Simulation summary

crystal	symmetry	system	method	remark	result
monoclinic HfO2(-111) hydroxylated to 2.3 bridged and 2.3 terminal OH groups/nm²	-	surface O atom (bonded to 2 H and Hf; donating an H bond to Cl; 0.4 Å above the adsorbate-free surface's top heavy atom) beside intact adsorbed NbCl5, surface concentration Γ = 0.76 nm⁻²	r2SCAN+rVV10	a bond of the surface opens	bond length O-H 0.97 Å; bond length O-Hf 2.26 Å; hydrogen-bond length from H to its acceptor (donated to Cl) 2.19 Å
OH-terminated amorphous InGaZnO4 (6.9 OH nm⁻²)	-	N atom (in C8H19N2Ta; bonded to C and Ta) of the adsorbed product of the step O-H* + O-Ta(NtBu)(NEt2)2* → (O)2Ta(NtBu)(NEt2)* + HNEt2 (earlier: Ta(NtBu)(NEt2)3 binds at O-H and loses NEt2 as HNEt2), surface concentration Γ = 0.86 nm⁻²	r2SCAN ΔSCF on r2SCAN+rVV10 geometries	not checked against measurements; one small patch, and a learned potential made the glass; the surface is metastable, as it has a lower form; the product may have lower forms	core-level N 1s binding-energy shift (relative to N bonded to C and Ta in gaseous Ta(NtBu)(NEt2)3) -0.77 eV; initial-state part of the N 1s shift (relative to N bonded to C and Ta in gaseous Ta(NtBu)(NEt2)3) -0.08 eV; final-state (screening) part of the N 1s shift (relative to N bonded to C and Ta in gaseous Ta(NtBu)(NEt2)3) -0.69 eV
hydroxylated anatase TiO2(001) at a terminal OH coverage of 4.7 nm⁻²	-	Ti atom (in C6H15O3Ti; bonded to 3 O, and to 2 O of the surface) of the adsorbed product of the step O-H* + Ti(OEt)4 → O-Ti(OEt)3* + EtOH, surface concentration Γ = 0.78 nm⁻²	r2SCAN on r2SCAN+rVV10 geometries	the real surface's full reconstruction is left out; the product may have lower forms	Bader charge of Ti (ground state) 2.26 e; Bader charge of Ti (with the core hole, counting its charge) 2.05 e; adsorbate's gain of Bader electrons with the core hole (which overstates the charge transfer) 0.48
rutile SnO2	P42/mnm	Nb on Sn's site next to Zn on Sn's site, in its lowest form at each charge	DD-r2SCAN	not checked against measurements	relaxation volume (charge -1, Fermi level at the valence band top) 0.0 Å³; relaxation volume (charge -1, Fermi level at the conduction band bottom) -8.6 Å³; slope of the formation energy with tensile biaxial strain in the (001) plane (charge -1, Fermi level at the valence band top) -30 meV/%; slope of the formation energy with tensile strain under uniaxial stress along [100] (charge -1, Fermi level at the valence band top) -6 meV/%
Si(001)-(2×1):H surface, apart from the reacting sites	-	reaction PH2C(CH3)3(g) → PH2* + C(CH3)3* (dissociative adsorption) at neighbouring atoms of two dimers in one row (bare Si and bare Si), periodic surface cell, 2.36 nm²	ωB97M-V//r2SCAN+rVV10	not checked against measurements	adsorption energy before reaction (negative if bound) -1.87 eV; reaction energy (from the separated reactants to the product) -3.23 eV
interstitial hydrogen under the surface of ferromagnetic nickel(111)	-	most favorable subsurface site in the 2.15–4.3 Å depth range for the most weakly adsorbed atom at a coverage of 10.5 H atoms per nm² (5 per supercell), the rest left on the surface	rev-vdW-DF2	-	height of H above the clean surface's top atoms -2.99 Å; distance from H to the nearest Ni 1.78 Å; distance from H to the nearest other H of the layer 4.20 Å; Bader charge of H -0.17 e; change in the slab's magnetic moment -2.4 μB
amorphous phase of In-Ga-Zn-O with 2:1:1 cation stoichiometry	-	H atom (of a hydroxyl; nearest O at 0.973 and 2.26 Å; its O has In at 2.18 Å (which has 5 O), In at 2.30 Å (6 O), In at 2.31 Å (5 O); H at 2.28 Å) at an O vacancy holding two H (charge +2; as one H on metal and a hydroxyl; the missing O was bonded to 1 In, 2 Ga and 1 Zn; nearest metals Ga at 1.7 Å, Zn at 2.0 Å, In at 2.2 Å, Ga at 2.9 Å and In at 3.8 Å)	r²SCAN	such values missed their lab check, which had only other elements; a learned potential made the glass	quadrupole coupling C_Q of ²H 0.275 MHz; field-gradient asymmetry η 0.02
Mo48Si12N40 in the amorphous state	-	prepared by melt quenching, static atoms	LDA + Kubo-Greenwood on PBEsol geometries	the same calculation in r2SCAN missed its lab check on glasses; quenched so fast that a real film may be bonded otherwise; a learned potential made the glass	residual resistivity 230 μΩ cm